compound & space group & system & functional & remark & result \\
\hline
amorphous SiO$_{2}$ surface with 4.1 OH groups per nm² & - & band of the bend of OH bonded to Si (mixed with the Si-O stretch of OH bonded to Si; one mode per cell) at the reacting site after the step O-H* + (O)2Hf(NEtMe)2* → (O)3Hf(NEtMe)* + HNEtMe (earlier: Hf(NEtMe)4 binds at O-H and loses NEtMe as HNEtMe, then the grafted group loses NEtMe as HNEtMe to another O-H), 1.5 nm² cell & r2SCAN+rVV10 & not checked against measurements; one small patch, and a learned potential made the glass; the product may have lower forms & IR band intensity per simulation cell (electric field along the surface normal) 45 km/mol \\
N_O + H near the interface of amorphous Al$_{2}$O$_{3}$ on amorphous In$_{3}$GaZn$_{2}$O$_{8}$ & - & 6.9 Å into the amorphous In3GaZn2O8 from interface 1 & HSE06 & one site in one model; this method missed its lab check & one third of the trace of the 14N hyperfine tensor A, atom with the most spin, charge state +3 32.0 MHz \\
AbC AcB-stacked SnSSe on ZrSe$_{2}$, with SnSSe ordered S-Sn-Se from the bottom & - & sites lettered from the bottom, anions in capitals, strained to a common lattice & rev-vdW-DF2 & not checked against measurements; rough, as the gap is nearly or fully closed & valence band edge referenced to the upper vacuum level -5.428 eV; CBM energy referenced to the top-surface vacuum level -5.342 eV \\
Al$_{2}$SiO$_{5}$/GaN(0001) stack & - & N atom (bonded to 1 Ge at 1.92 Å and 3 Ga at 1.96 to 2.02 Å; bonded to the added Ge; 1.5 Å into the GaN from the interface at the Ga face (0001) of GaN) at a Ga dangling bond (backed by three N) with Ge in place of the Ga (charge +1; spin moment 1 μB; 0.9 Å into the GaN from the interface at the Ga face (0001) of GaN) in a stack & r2SCAN ΔSCF on HSE06 geometries & atoms' shifts narrowly missed their lab check; one small model of the interface; the mean of any spin-split line & ΔBE(N 1s) vs. the interior average of defect-free GaN 1.01 eV \\
α-Al$_{2}$O$_{3}$ & - & oxygen vacancy next to aluminum-site calcium, in its lowest form at each charge & DD-r2SCAN & not checked against measurements & (+1/0) donor level above the valence band 5.03 eV; pressure coefficient of the energy separation from the VBM up to the (+1/0) level -4 meV/GPa; d(E$_{C}$ − E$_{T}$)/dp, +1/0 level 54 meV/GPa \\
As vacancy near the As-terminated In$_{0.5}$Ga$_{0.5}$As(001)/Al$_{2}$O$_{3}$ interface & - & 9.7 Å into the In0.5Ga0.5As from interface 1, the upper As-terminated (001) face of In0.5Ga0.5As against Al2O3, at a site bonded to 2 Ga + 2 In & TASK & one site in one model; one charge is only metastable; the same calculation in HSE06 missed its lab check & (+3/+2) charge transition level above the VBM of In$_{0.5}$Ga$_{0.5}$As -0.41 eV; (+3/+1) charge transition level above the VBM of In$_{0.5}$Ga$_{0.5}$As -0.65 eV; (+2/+1) charge transition level above the VBM of In$_{0.5}$Ga$_{0.5}$As -0.89 eV \\
decomposition of surface-bound CF$_{3}$C(O)O to surface-bound CF$_{3}$CO and oxygen adatom on Ir(100) & - & - & optB88-vdW//rev-vdW-DF2 & the same calculation in rev-vdW-DF2 missed its lab check & E$_{a}$ from the adsorbed reactant 0.54 eV \\
4H-SiC & P6$_{3}$mc & fluorine at an interstitial site next to silicon-site vanadium, 4H polytype, charge -1, spin 1/2, on the hexagonal site of Si, about Cs symmetry, nucleus: C with 3 Si at 1.83 to 1.90 Å and 1 V at 2.03 Å, 2.03 Å from the atom with the most spin, mean of 3 alike & r2SCAN on HSE06 geometries & in a test radical the isotropic part was over 25% off the all-electron value & ¹³C Fermi contact term a -16.6 MHz; b(¹³C) (where A∥ = a + 2b) -1.30 MHz \\
Ru(0001), with a quarter layer of O in hcp hollows (2×2) & - & band of the skeletal bend at C bonded to three C, Pt and Ru (mixed with the skeletal bend at CH bonded to two C and Pt; Ru-C stretch of CH2 bonded to C and Ru; the 3rd highest in wavenumber of 4 such; one mode per cell) at the reacting site after the step Pt(MeCp)Me3 → C9H15Pt* + H* (Pt(MeCp)Me3 dissociates at a C-H bond of the ring's methyl), 1.0 nm² cell & rev-vdW-DF2 & such values missed their lab check in r2SCAN+rVV10; the product may have lower forms & band position (harmonic approximation) 398 1/cm \\
monoclinic HfO$_{2}$ & - & hafnium-site tin next to hafnium-site lutetium, charge 0, spin 1/2, about C1 symmetry, nucleus: Sn with 6 O at 2.00 to 2.13 Å, part of the defect, 2.68 Å from the atom with the most spin & r2SCAN on HSE06 geometries & the isotropic part lacks core polarization & isotropic ¹¹⁹Sn hyperfine coupling constant A$_{iso}$ 91.2 MHz; ¹¹⁹Sn dipolar hyperfine coupling T (A∥ = a$_{iso}$ + 2T) 5.09 MHz \\
wurtzite GaN & P63mc & Sc on Ga's site next to interstitial H, in its lowest form at each charge & HSE06 & not checked against measurements & lowest principal value of the defect elastic dipole, q = -1, Fermi energy at the valence-band maximum (expansion positive) 9.7 eV; intermediate principal value of the elastic dipole tensor (positive = expansive) for charge state -1, Fermi level at the VBM 10.4 eV; maximum eigenvalue of the elastic dipole tensor P$_{ij}$ for q = -1 and E$_{F}$ = E$_{VBM}$ (positive = expansive) 13.2 eV \\
clean Y$_{2}$O$_{3}$(111) surface of the bixbyite phase & - & reaction YCl3(N2H4)* + 3 H* (on O) → Y vacancy holding 3 H + YCl3(N2H4)(g) at a top Y atom (originally bonded to 5 O), 1.94 nm² cell & r2SCAN+rVV10 & not checked against measurements; a state may be metastable & etch product desorption energy 6.90 eV \\
amorphous oxide with a metal composition of In:Ga:Zn = 2:3:1 & - & O atom (bonded to 2 Ga and 1 Zn; 2.64 Å from the defect) at an O vacancy holding two H (charge +2; as one H on metal and a hydroxyl; the missing O was bonded to 1 In, 2 Ga and 1 Zn; nearest metals Ga at 1.8 Å, Ga at 2.3 Å, In at 2.4 Å, Zn at 2.8 Å and Ga at 3.4 Å) & r2SCAN & such values missed their lab check; a learned potential made the glass & NQCC C_Q for ¹⁷O 4.76 MHz; electric field gradient asymmetry parameter 0.84 \\
fully CH$_{3}$-terminated Si(111) surface & - & one impact of a neutral 50 eV Ar atom, incident along the normal, on a line that passes 1.03 Å from H 2.3 Å above the top and 1.30 Å from H 2.3 Å above the top, slab at 0 K, depths below the host's highest atom, negative above it & r2SCAN molecular dynamics & the slab is thin for this impact; one trajectory, not a mean & depth of the incident particle at 0.8 fs -5.07 Å; depth of the incident particle at 5 fs -4.42 Å; depth of the incident particle at 9.2 fs -3.77 Å; depth of the incident particle at 13.5 fs -3.12 Å; depth of the incident particle at 18 fs -2.49 Å; depth of the incident particle at 22.7 fs -1.87 Å \\
interstitial H in amorphous In-Si oxide (In:Si = 5:1) & - & 155-atom sample no. 1, Fermi level at the conduction band minimum, against ½H2 & HSE06 (relaxed in HSE06) & a learned potential made the glass; the activation energy is too high, to judge by measurements on In-Ga-Zn oxides & E$_{f}$ + E$_{m}$ (lowest formation energy, long-range migration barrier), q = +1 0.01 eV \\
Ta(110) with 0.8 F per nm² on its terrace & - & etch step *TaF2 + *F → TaF3(g) (the Ta is an adatom, and takes F from the terrace), 1.23 nm² cell & RPBE//r2SCAN+rVV10 & not checked against measurements & activation barrier 0.87 eV; reverse barrier from an intermediate 0.42 eV \\
nitrogen on the oxygen site near the interface of a-SiO$_{2}$ on a-InGaZnO$_{4}$ & - & 6.5 Å into the amorphous InGaZnO4 from interface 1 & HSE06 & one site in one model; one charge is only metastable; the glass itself may hold the carrier; includes a wider rearrangement of the stack; an unsure charge correction; this method missed its lab check & E(+4/+3) − E$_{V}$, with E$_{V}$ of amorphous InGaZnO$_{4}$ 2.88 eV \\
amorphous In-Zn mixed oxide with a molar In-to-Zn ratio of 1:2 & - & Zn atom (bonded to 5 O; 3.65 Å from the defect) at interstitial H (charge -1; as H on metal; nearest metals Zn at 1.8 Å, In at 1.9 Å, In at 2.3 Å, Zn at 2.8 Å and Zn at 3.2 Å) & LAK on r2SCAN geometries & such values missed their lab check; a learned potential made the glass; usually not the lowest form at this charge; includes a lasting rearrangement of the glass & C_Q (e²qQ/h) of ⁶⁷Zn 17.1 MHz \\
ordered GeSe$_{0.75}$S$_{0.25}$ & P$\bar{1}$ & germanium-site potassium, an ordered alloy, on the 2i site with 1 S + 2 Se neighbours at a mean 2.53 Å & DD-RSH-CAM & this method missed its lab check & highest thermodynamically stable charge state 0.00 e; lowest thermodynamically stable charge state -1 e \\
Ge(100)-(2×1), with one H on each dimer atom, after adsorbing 3.1 HCl per nm² & - & 1.28 nm² cell & r2SCAN+rVV10 & a rebuilt layer, which a real surface needn't reach & Q$_{Bader}$ (mean) of added H bound to 1 Ge -0.30 e; mean H-Ge bond length for added H bonded to 1 Ge 1.532 Å \\
the reaction Rh(CH2CHCH2)(CO)2* → Rh(CH2CHCH)(CO)2* + H* on Si-terminated MnP-type RhSi(011) (axes b < a < c) precovered with 3.8 CH2CHCH2 per nm² & - & 1.58 nm² cell & harmonic transition-state theory on RPBE//rev-vdW-DF2 & the layer has a lower arrangement that the search missed; the barrier may be far too high, as the path may not begin at the reactant's lowest pose; the barrier may be too low, as DFT didn't follow the whole path; may be too fast, as any rise to the separated fragments isn't counted; the reactant is unbound in this method, so this means little & base-10 logarithm of the forward reaction rate constant in s⁻¹ at 200 °C 5.8; base-10 logarithm of the forward reaction rate constant in s⁻¹ at 300 °C 7.3; base-10 logarithm of the forward reaction rate constant in s⁻¹ at 400 °C 8.5 \\
C interstitial near the SiO$_{2}$/4H-SiC(1$\bar{1}$00) interface & - & 2.4 Å into the 4H-SiC from interface 1, bonded to 1 C + 2 Si at charge +2, bonded to 1 C + 3 Si at charge -2 & HSE06 & one site in one model; the defect moves or rebonds away from this site; its depth differs with its charge; this method missed its lab check & effective U for charge state +1 0.57 eV; effective U for charge state 0 1.12 eV; effective U for charge state -1 0.38 eV \\
Cu & Fm$\bar{3}$m & atomic Br adsorbate on the (100)-oriented surface, unreconstructed, with the step along [011], on the vicinal (9 -1 1) surface with terraces 11.4 Å wide, one Br per 7.6 Å of step, with Br in the terrace's middle, bonded to 2 Cu of the terrace & PBEsol & not checked against measurements; on a coarse k-mesh; may be a saddle & energy above the most favorable binding site at the terrace center 0.23 eV \\
the aqueous cleavage of the Ge-O bond of Ge(OH)3-OH by OH⁻ & - & 3 further explicit waters, etchant at 1 mol/L, associative path & DLPNO-CCSD(T)/CBS//B3LYP-D4 plus ωB97M-V/SMD solvation & this method missed its lab check; the change with temperature is unreliable & log10 of the Eyring rate constant per bond (s⁻¹) at 80 °C and 1 M etchant 5.9 \\